* tetragonal Ti$_{3}$Ru$_{2}$Cu (No. 123): TPSS density of states N(E) averaged over approximately E$_{F}$ ± 0.2 eV 0.723 states/eV per atom